According to ωB97X-D3(BJ), gaseous Sn(allyl)Cl3⁺ (doublet, cation of: (allyl)trichlorotin) has a shortest Sn-C distance (center to ligand) of 2.308 Å, a longest Sn-C distance (center to ligand) of 3.633 Å, a Sn-Cl distance (center to ligand) of 2.251 Å, a smallest Cl-Sn-Cl angle of 114 degrees, a largest Cl-Sn-Cl angle of 115 degrees and a smallest Cl-Sn-allyl angle of 86 degrees.